Simulation summary

(101)-oriented alpha-cristobalite SiO2 with a silanol number of 4.9 OH/nm2 (all single silanols), reaction Ga-O-H* + SiMe3(NMe2) → Ga-O-SiMe3* + HNMe2 (next cycle's ligand exchange; following O-H* + GaMe3 → O-GaMe2* + CH4 and then O-GaMe2* + H2O → O-GaMe(OH)* + CH4 and then O-GaMe(OH)* + H2O → O-Ga(OH)2* + CH4; the grafted Ga is bonded to one O and one OH of the surface), in-plane supercell area of 1.63 nm² by r2SCAN+rVV10 (remark: the starting surface has a lower form) → length of the newly formed Si–O bond in the product 1.66 Å, length of the newly formed H–O bond in the product 0.98 Å